Calculated properties

compound	case	theory	remark	result
amorphous phase of In-Ga-Zn-O with 2:1:3 cation stoichiometry	O atom (of a hydroxyl; neighbours Ga at 2.00 Å (which has 5 O), Zn at 2.04 Å (4 O), In at 2.35 Å (6 O); H at 0.974 Å; 0.97 Å from the defect) at interstitial H (charge +1; as a hydroxyl; nearest metals Ga at 2.4 Å, In at 2.5 Å, Zn at 2.6 Å, Zn at 2.7 Å and In at 3.2 Å), convolved with a 1 eV broadening function, energies calibrated on the observed peak of ZnO	r2SCAN with a full core hole	such values missed their lab check; a learned potential made the glass; includes a lasting rearrangement of the glass	photon energy at which the O K-edge absorption cross section first reaches 0.25 Mb 533.59 eV; O K-edge XAS intensity-weighted average energy (IWAE, 528–548 eV) 539.64 eV; 1st peak energy in O K-XANES (of 3 peaks) 535.7 eV; energy of the 2nd of 3 maxima in the oxygen K-edge X-ray absorption spectrum 539.1 eV; oxygen K-edge NEXAFS peak position (3rd peak out of 3) 541.0 eV
amorphous phase of In-Ga-Zn-O with 1:4:1 cation stoichiometry	O atom (bonded to 3 Ga; 2.75 Å from the defect) (the higher in coupling of 2 such) at interstitial H (charge -1; as H on metal; nearest metals Ga at 1.7 Å, Zn at 1.8 Å, Ga at 2.8 Å, Ga at 3.0 Å and Ga at 3.1 Å)	HSE06 on r2SCAN geometries	such values missed their lab check; a learned potential made the glass; usually not the lowest form at this charge	¹⁷O quadrupole coupling C_Q (eQV_zz/h) 4.59 MHz